Computed values

DFT (PBEsol) predicts that monoclinic ZnTh2HfP2N8 (C2, No. 5) has a density ρ of 8.60 g cm⁻³.